First-principles data

DFT-LDA predicts that Au2Ca3Cl2O4Sr (Pm, #6) (remark: doubtful: it includes the strain energy of another functional's geometry) has an E_form of -2.38 eV per atom.
HSE06 hybrid DFT gives GaPd2Sr (P63/mmc, #194) (remark: doubtful: it includes the strain energy of another functional's geometry) an E_form of -0.84 eV per atom.
MS2 predicts that MgN2Sn (Pna21, #33) (remark: doubtful: it includes the strain energy of another functional's geometry) has an E_form of -0.48 eV per atom.
DFT-LDA gives Pb8Se3Te2S3 (P2/m) (remark: doubtful: it includes the strain energy of another functional's geometry) an E_form of -0.45 eV per atom.
DFT (PBEsol) predicts that CuMg2Sc2 (I4/mmm, #139) has an E_form of -0.13 eV per atom.
r2SCAN meta-GGA predicts that CdGa2N2O4Zn3 (P1, #1) has an E_form of -1.24 eV per atom.
MACE-MPA-0 (machine-learned potential) gives AuCa4Cd3Zn8 (Cm, #8) an E_form of -0.31 eV per atom.
DFT (PBEsol) gives YScTi2O7 (C2) an E_form of -3.41 eV per atom.
LAK gives As4CaNiPdSr (P1, #1) (remark: doubtful: it includes the strain energy of another functional's geometry) an E_form of -0.65 eV per atom.
PET-OMat-S (machine-learned potential) gives PdPt2Si2 (P4/mbm, #127) an E_form of -0.50 eV per atom.
SevenNet-l3i5 (machine-learned potential) predicts that Au4CaSc (P4/mmm, #123) has an E_form of -0.76 eV per atom.
MACE-MPA-0 (machine-learned potential) predicts that Co6FeHf2 (C2/m, #12) has an E_form of -0.25 eV per atom.